Calculated properties

formula & system & theory & mean Bader charge of Zn [e] & mean Bader charge of Mg [e] & mean Bader charge of Sr [e] & mean Bader charge of O [e] \\
\hline
Sr-substituted Zn0.67Mg0.33O in the rocksalt structure (Sr cation-site fraction 8.33%) & stress-free, Zn28Mg16Sr4O48 SQS supercell, one configuration & r2SCAN+rVV10 & 1.31 & 1.75 & 1.50 & -1.47 \\